Computed values

The reaction OH(surface) + HF(g) → F(surface) + H2O(g) on α-cristobalite SiO₂(101) with a single-silanol density of 4.9 nm⁻², after 1.2 nm⁻² of OH were swapped for F (surface area of 1.63 nm² per cell) was studied in HSE06//r²SCAN+rVV10 (remark: not checked against measurements), where its mean reaction energy (from zero up to this coverage) equals -0.38 eV and its mean reaction energy (from 0.6 per nm² up to this coverage) equals -0.37 eV.

the gas-phase electron-impact dissociative ionization e + TaOF → TaO⁺ + F + 2e was studied in r²SCAN-D4//ωB97X-D3(BJ) (remark: not checked against measurements), where its thermochemical threshold energy at 0 K equals 13.93 eV.

Within optB88-vdW//rev-vdW-DF2, the reaction Ir(EtCp)(cod)* → Ir(cyclo[CH2CH2CHCHCH2CHCHCH])(EtCp)* + H* on Al/Ir-terminated IrAl(110) precovered with 4.5 Al per nm² (1.79 nm² cell, cod: 1,5-cyclooctadiene) (remark: the same calculation in rev-vdW-DF2 missed its lab check on clean surfaces' barriers) is found to have an activation barrier from the adsorbed reactant of 0.93 eV and an energy of the transition state relative to the gas-phase reactant of -2.09 eV.

monoclinic (P21/c) HfO2 with Nd on 12.5% of the cation sites and compensating vacancies on 3.12% of the O sites (stress-free, one quasi-random Hf28Nd4O62 cell) was studied in r²SCAN+rVV10, where its monoclinic angle equals 98.6 degrees and its volume per cation site equals 35.41 Å³.